Calculated properties

We ran DFT-HSE06 on the Si_Al defect (site 3 of 4) in Ti-Ta-Al compound Ti2TaAl9 (P-1, No. 2) (1-in-18 replacement) and found that its density of states within about 0.4 eV of the Fermi level is 0.240 states/eV per atom.
We ran LDA+SOC on Ni substituting for Cu (site 4 of 4) in CoCu (P3m1) (25% Ni) and found that its density of states within about 0.4 eV of the Fermi level is 0.970 states/eV per atom, its net spin moment of the cell is 6.175 μB, its largest spin moment on one atom is 1.578 μB and its largest orbital moment on one atom, in size is 0.075 μB.
When BaGe3 (I4/mmm) is calculated with DFT-PBEsol, the density of states within about 0.4 eV of the Fermi level is 0.412 states/eV per atom, the shear modulus (Hill average) is 38.75 GPa, the Young's modulus (Hill average) is 93.25 GPa, the elastic constant C11 is 100.7 GPa, the elastic constant C12 is 23.01 GPa and the elastic constant C13 is 28.81 GPa.
When ZnCuSn2O6 (R3) is calculated with DFT-r2SCAN, the density of states within about 0.4 eV of the Fermi level is 0.260 states/eV per atom, the spin polarisation near the Fermi level is -99.95 % and the largest spin moment on one atom is 0.673 μB.
When the neutral Sn_i defect in Mg-In-Sn compound Mg9InSn2 (P4/mmm, No. 123) (24-atom simulation cell) is calculated with DFT-PBEsol (remark: doubtful), the density of states within about 0.4 eV of the Fermi level is 0.374 states/eV per atom.
When the neutral V_Sc defect (site 3 of 3) in Sc-Au-Al compound Sc5AuAl4 (P4/mmm, No. 123) (40-atom simulation cell) is calculated with r2SCAN-L, the density of states within about 0.4 eV of the Fermi level is 0.592 states/eV per atom.
We ran DFT-HSE06 on hexagonal B2Ti and found that its density of states within about 0.4 eV of the Fermi level is 0.105 states/eV per atom.
We ran rVV10 on a neutral Mo-on-Ti antisite in TiMoSe4 (Cm) (36-atom cell) and found that its density of states within about 0.4 eV of the Fermi level is 0.583 states/eV per atom.